Simulation summary

According to AM05, Cd3Al2GaBi3Te3 [Cm] (remark: doubtful: it includes the strain energy of another functional's geometry) has an E_mix (ref. CdAlBiTe and CdGaBiTe, both R3m) of 1.127 meV/atom.